Calculated properties

compound & space group & system & theory & remark & result \\
\hline
first intermediate of F⁻ attack on the Si-O bond of the SiO$_2$ cluster model SiF$_3$-OSi(OH)$_3$ in aqueous solution & - & 4 further explicit waters, etchant at 1 mol/L, associative path; at this point: adduct & ωB97M-V/SMD//B3LYP-D4 & - & Si-O Wiberg bond order (bond to the leaving group) 0.70; intrinsic atomic orbital charge on the central Si 2.05 e; intrinsic atomic orbital charge on the leaving O -1.03 e \\
cubic Y$_2$O$_3$ & Ia$\bar{3}$ & Al replacing Y next to N replacing O, charge +2, spin 1/2, on the Y site with 6 O at a mean 2.28 Å, about C1 symmetry & r2SCAN on HSE06 geometries & - & net spin on all the Al atoms 0.00 electrons; net spin on all the N atoms 0.75 electrons; net spin on all the O atoms 0.24 electrons; net spin on all the Y atoms 0.01 electrons \\
Si$_2$N$_2$O & - & Si recoil, sinoite structure, axes c < b < a, bonded to 3 N and 1 O, 200-atom cell at 0 K, kicked about 3° off the line of one of its bonds, away from that neighbour, 68° from pointing at a bonded neighbour, 81° from the c axis, on a line that passes 1.6 Å from the N atom 0.7 Å ahead, one trajectory after a recoil of 42.8 eV & r2SCAN molecular dynamics & - & time of the highest potential energy 89.3 fs; distance of the struck atom from its site (at the highest potential energy) 5.91 Å; closest N-N approach in the cell 2.45 Å; closest N-O approach in the cell 2.23 Å; closest N-Si approach in the cell 1.50 Å; closest O-O approach in the cell 2.64 Å \\
Si nitride Si-N scission by HF (SiF$_3$-N(SiH$_3$)$_2$ cluster, aqueous phase) & - & 2 further explicit waters, etchant at 1 mol/L, associative path & DLPNO-CCSD(T)/CBS//B3LYP-D4 plus ωB97M-V/SMD solvation & this method missed its lab check; no saddle was found, so a constrained structure stands in for it & Gibbs energy of the fourth transition state relative to the separated reactants (Si-N breaks, 25 °C) 1.4 kJ/mol \\